SnSe2 [P63/mmc]
functional: MACE-MPA-0 (machine-learned potential)
remark: doubtful: it includes the strain energy of another functional's geometry
energy of formation: -0.11 eV per atom
experimental value: SnSe2 (P-3m1): formation enthalpy -125 kJ/mol (298 K)